Computed values

1. adsorption structure of H₂O on dehydrated a-SiO₂ bearing 1.4 free OH nm⁻² and strained, surface-exposed silicon atoms, molecularly adsorbed at 0.69 per nm²: rev-vdW-DF2//r2SCAN+rVV10 (remark: the same calculation in r2SCAN+rVV10 missed its lab check; one small patch, and a learned potential made the glass; the surface is metastable, as it has a lower form; at best metastable, as a reacted form is lower in r2SCAN+rVV10) adsorption energy (negative if bound) -0.97 eV
2. CFCl₂ → CFCl + Cl (gas phase): r2SCAN-D4//ωB97X-D3(BJ) (remark: not checked against measurements) bond dissociation energy at 0 K 2.82 eV